According to SevenNet-0 (machine-learned potential), NbZrCrN3 (I4mm) (remark: not the ground state; without LO-TO splitting) has a highest Γ-point phonon frequency of 510 cm-1.
At the DFT (PBEsol) level, pyrite-type PtP2 (Pa-3) (+1.5% biaxial strain in the (001) plane) shows an effective mass of electrons of 0.22 mₑ.
According to MACE-MPA-0 (machine-learned potential), a 2D sheet of Hf3S2Se2Te2 (biaxial in-plane strain ε = -1%) has a strain energy E_s of 1.700 meV/atom and a mean in-plane stress (σ_xx + σ_yy)/2 (negative in compression) of -0.654 N/m.
At the DFT (PBEsol) level, Ba2BiTaS6 (Fm-3m) shows a hole eff. mass (directional harmonic avg.) of 0.594 mₑ.
At the DFT (PBEsol) level, ordered La4N2S1.5Se1.5 (#6) (-1.5% isotropic strain within the (001) plane) shows an a-axis length of 6.946 angstrom, a unit-cell parameter b of 3.984 angstrom, a c of 15.58 angstrom, a calculated density of 5.780 g/cm³, an avg. NN distance r_NN of 2.553 angstrom and a shortest center-to-vertex distance in the N coordination polyhedron of 2.321 angstrom.
At the PBE+D3 level, In2GeSiO7 (#8) (+1.2% isotropic strain within the (001) plane) (remark: doubtful) shows a hole eff. mass (directional harmonic avg.) of 1.744 mₑ.
According to DFT (r2SCAN), FeCuK4F8 (#123) has a magnetic moment per atom of 0.4 μB per atom.
According to DFT-LDA, V4MoN5 (#166) (at 8 GPa) has a DOS near E_F (about ±0.2 eV) of 0.766 states/eV per atom.
At the SevenNet-0 (machine-learned potential) level, Ni2RuIrSi4 (#6) shows a modulus of rigidity (Hill average) of 50.32 GPa and a VRH Young's modulus of 138.7 GPa.
At the DFT-LDA level, IrRuO4 (#65) (-2.4% isotropic strain within the (010) plane) shows a calculated E_gap of 0.0 eV.
According to HSE06@PBE, ordered InGa0.5Al0.5O3 (#146) has a calculated E_gap of 3.8 eV.
At the DFT (PBE) level, Sn2LaNaO6 (#121) (remark: doubtful) shows a hole eff. mass (directional harmonic avg.) of 1.559 mₑ.
According to Tersoff (force field), 6H-silicon carbide (#186) (+1% isotropic strain within the (10-10) plane) has a strain energy E_s of 3.449 meV/atom and an average of the two in-plane principal stresses (tension taken as positive) of 5.248 GPa.
At the DFT (PBEsol) level, ordered Ga0.5Al0.5As0.5Sb0.5 (#25) (remark: doubtful: it includes the strain energy of another functional's geometry) shows a formation energy from the elements of -0.2 eV atom⁻¹.
At the DFT (PBEsol) level, ordered Ge0.5Si0.5O2 (#113) (+1% [001] uniaxial strain) (remark: without LO-TO splitting) shows a highest Γ-point phonon frequency of 871 cm-1.
At the DFT (r2SCAN) level, NaLaHf2O6 (I-42m) (+2% biaxial strain in the (110) plane, other dimensions held) shows a calculated E_gap of 4.4 eV.